Calculated properties

1. Ru2GeP (P21/c): r2SCAN imaginary part of the dielectric constant due to interband transitions at 0.5 eV 16, imaginary part of the dielectric constant due to interband transitions at 0.75 eV 26, imaginary part of the dielectric constant due to interband transitions at 1 eV 28, imaginary part of the dielectric constant due to interband transitions at 1.25 eV 23, imaginary part of the dielectric constant due to interband transitions at 1.5 eV 16, imaginary part of the dielectric constant due to interband transitions at 2 eV 15
2. K₂CoCl₂F₄ (#12): HSE06 calculated direct gap E_g^dir 2.68 eV
3. Ca₂Mn(BO₃)₂ (#12): r2SCAN+U crystal density 3.53 g/cc
4. ScHfPt₄Ga₂ (#187): r2SCAN Sc 3d PDOS per atom integrated over occupied states 1.7, occupied Sc 3d band center relative to the Fermi level -2.49 eV, Hf 5d PDOS per atom integrated over occupied states 2.8, occupied Hf 5d band center relative to the Fermi level -3.11 eV, Pt 5d PDOS per atom integrated over occupied states 8.9, occupied Pt 5d band center relative to the Fermi level -3.78 eV
5. BaCePt₂As₂ (#164): r2SCAN ΔE_f -1.30 eV per atom
6. Li4Sr3P4 (Immm): r2SCAN effective electron mass in the b direction 0.24 m_0, electron effective mass along the a axis 0.80 m_0, electron effective mass along the c axis 12 m_0
7. FeP₃ (#2): r2SCAN electron band mass 1.60 m_0
8. C₈H₁₀BrNO (#2): r2SCAN+rVV10 C11 25.9 GPa, C12 13.7 GPa, C13 12.9 GPa, C22 27.1 GPa, C23 16.4 GPa, C33 31.2 GPa
9. Ca3Cu2Al7 (R-3m): r2SCAN EFG tensor eigenvalue V_zz for Cu -0.95 ×10²¹ V/m², EFG asymmetry (Cu) 0.00, modulus of the copper nuclear quadrupole coupling e²Qq/h 5.08 MHz, Cu NQR frequency ν_NQR (highest line) 2.54 MHz
10. Ni₃PtGa₃Al (#146): r2SCAN B_0 172 GPa
11. Nb₃VMn₈ (#1): r2SCAN C24 8.2 GPa, C25 10.4 GPa, C26 -0.1 GPa, C34 1.1 GPa, C35 -2.0 GPa, C36 0.3 GPa
12. CdGa₂Cl₈ (#12): r2SCAN+rVV10 density-of-states mass of conduction electrons 0.55 m_0, effective conduction band density of states (300 K) 1e+19 per cm³, energy separation between the two lowest conduction bands 0.83 eV, m_h 4.8 m_0, m_h* (DOS) 6.4 m_0, N_V (300 K) 4.1e+20 per cm³
13. YNiAl₆ (#123): r2SCAN Y 4d projected DOS at the Fermi level (states/eV per Y atom) 0.30, Ni 3d projected DOS at the Fermi level (states/eV per Ni atom) 0.081, Al 3p projected DOS at the Fermi level (states/eV per Al atom) 0.14
14. YIrP (#194): r2SCAN CIE 1976 lightness 76, CIE a* -1, b* (CIELAB color) 12, chroma (C*_ab) 12
15. La2EuGe2S8 (Cc): r2SCAN+rVV10 μ_0M_s 0.26 T
16. Cs₃Cr₂SnCl₉ (#5): r2SCAN+U+rVV10 shifted to the HSE06 gap RI at 589 nm (vibration direction 19° from a) 2.07, refractive index n_b at 589 nm 2.11, refractive index (589 nm, 17° from c) 2.19
17. Y3Zn2In4 (C2/m): r2SCAN reflectivity (450 nm) 52 %, reflectivity (550 nm) 50 %, reflectivity (633 nm) 49 %, reflectivity (650 nm) 49 %
18. CaY₄Cu₅ (#123): r2SCAN ρ × λ (worst axis) 22.2 ×10⁻¹⁶ Ω m²
19. Li₄AlRuO₆ (#5): r2SCAN average spin moment m_s per Ru site including the moments it induces 3 Bohr magnetons
20. C₁₂H₁₄N₂O₃S₃ (#2): r2SCAN+rVV10 shifted to the HSE06 gap RI (long-wavelength limit) 1.84, ε_inf 3.37, refractive index at 589 nm 1.90, birefringence in the long-wavelength limit 0.398, 589 nm birefringence 0.491, Abbe's number 16
21. SbO(PO₄) (#70): r2SCAN O 2p PDOS per atom integrated over occupied states 5.0, DOS-weighted average of E − E_VBM over occupied O 2p states -2.52 eV
22. KNb5O13 (Pbcm): r2SCAN shifted to the HSE06 gap threshold energy for direct absorption of 1 per micrometer 4.22 eV, calculated E_onset − E_g 0.24 eV, threshold energy for direct absorption of 10 per micrometer 4.55 eV, optical absorption coefficient for vertical transitions at a wavelength of 589 nm 0.00 per μm, maximum theoretical PV efficiency for a 0.5-micrometer-thick absorber (direct absorption only) 0.0 %
23. LaYBi (#139): r2SCAN+rVV10 Bader volume averaged over La sites 28.1 Å3, Bader volume averaged over Y sites 19.8 Å3, Bader volume averaged over Bi sites 43.6 Å3
24. TlUF5 (P21/c): r2SCAN+U net spin moment 0.29 μB/atom
25. Ca₂MgPd₃Sb₄ (#115): r2SCAN Ca 3d projected DOS at the Fermi level (states/eV per Ca atom) 0.19, Pd 4d projected DOS at the Fermi level (states/eV per Pd atom) 0.35, Sb 5s projected DOS at the Fermi level (states/eV per Sb atom) 0.058, Sb 5p projected DOS at the Fermi level (states/eV per Sb atom) 0.47
26. Fe₂Ti₃Sb(PO₄)₆ (#1): HSE06 calculated direct gap E_g^dir 1.88 eV, calculated energy gap including spin-orbit interaction 1.86 eV
27. CrGeON (#123): r2SCAN maximum spin moment within an atomic sphere 3.09 Bohr magnetons
28. SrCaAu₄Sn₂ (#166): r2SCAN mean Bader effective charge Q_B of Sr 1.43 e, mean Bader effective charge Q_B of Ca 1.40 e, mean Bader effective charge Q_B of Au -0.88 e, mean Bader effective charge Q_B of Sn 0.34 e
29. LaPt₂GaSi (#129): r2SCAN La 5d PDOS per atom integrated over occupied states 2.1, occupied La 5d band center relative to the Fermi level -2.86 eV, La 4f PDOS per atom integrated over occupied states 0.2, occupied La 4f band center relative to the Fermi level -2.15 eV, Pt 5d PDOS per atom integrated over occupied states 8.9, occupied Pt 5d band center relative to the Fermi level -3.92 eV
30. NbW₄Mo₅ (#123): r2SCAN imaginary part of the dielectric constant due to interband transitions at 0.5 eV 43, imaginary part of the dielectric constant due to interband transitions at 0.75 eV 34, imaginary part of the dielectric constant due to interband transitions at 1 eV 35, imaginary part of the dielectric constant due to interband transitions at 1.25 eV 34, imaginary part of the dielectric constant due to interband transitions at 1.5 eV 32, imaginary part of the dielectric constant due to interband transitions at 2 eV 24
31. Ni₆AlSi (#123): r2SCAN Ni 3d PDOS per atom integrated over occupied states 8.9, occupied Ni 3d band center relative to the Fermi level -1.99 eV, Al 3p PDOS per atom integrated over occupied states 2.5, occupied Al 3p band center relative to the Fermi level -4.15 eV, Si 3p PDOS per atom integrated over occupied states 3.1, occupied Si 3p band center relative to the Fermi level -4.97 eV
32. Rb₈Au₂O₃ (#12): r2SCAN+rVV10 density-of-states mass of conduction electrons 0.52 m_0, effective conduction band density of states (300 K) 9.4e+18 per cm³, energy separation between the two lowest conduction bands 0.56 eV, m_h 12 m_0, m_h* (DOS) 13 m_0, N_V (300 K) 1.1e+21 per cm³